Simulation summary

formula & case & method & effective coordination number of Ge & mean bond length of Ge [Å] & effective coordination number of Hf & mean bond length of Hf [Å] & effective coordination number of Zr & mean bond length of Zr [Å] \\
\hline
Ge-doped monoclinic Hf$_{0.75}$Zr$_{0.25}$O$_{2}$ (P21/c) with 6.25% of cation sites substituted & zero external stress, random alloy modelled by one Hf$_{23}$Zr$_{7}$Ge$_{2}$O$_{64}$ SQS & r2SCAN+rVV10 & 5.6 & 1.925 & 6.5 & 2.119 & 6.6 & 2.128 \\